Computed values

At the DFT-r2SCAN level, La2CoAg3Si4 (#21) (remark: not the ground state) shows a density ρ of 6.776 g/cc, a nearest-neighbor distance averaged over all atoms of 2.608 Å, a lattice constant a of 6.043 Å, a cell length b of 10.38 Å, a c-axis lattice parameter of 6.040 Å and an avg. distance from Ag to its 4 NNs of 2.595 Å.

At the DFT-HSE06 level, Ca2Au2CoNiP4 (C222) shows a DOS near EF (about ±0.2 eV) of 0.141 states/eV per atom, a spin polarization near EF of 18.10 % and a highest spin magnetic moment among all atomic sites of 1.871 Bohr magnetons.

According to DFT (LDA), LaNiAs (#194) has a cell volume per atom of 19.4 Å³/atom.

At the DFT-PBEsol level, LaRu2B2 (I4/mmm) (remark: doubtful: the cell is unstable against strain in DFT) shows a single-crystal elastic constant C11 of -84.68 GPa, a single-crystal elastic constant C12 of 397.1 GPa, a single-crystal elastic constant C13 of 61.67 GPa, a single-crystal elastic constant C33 of 177.8 GPa and a single-crystal elastic constant C44 of 16.64 GPa.

According to DFT-HSE06, CdPb3S3Se (#160) (remark: without LO-TO splitting) has a highest phonon wavenumber at q = 0 (without LO–TO splitting) of 242 1/cm.

At the r²SCAN+D4 level, LiH (R3m) (-1.5% biaxial strain in the (0001) plane) shows a calculated electronic band gap of 3.82 eV.

According to DFT-r2SCAN, W2PtAg (#38) has a DOS near EF (about ±0.2 eV) of 0.801 states/eV per atom.

According to DFT-HSE06, Al5N3O3 (Pmm2) has a K0 of 135 GPa.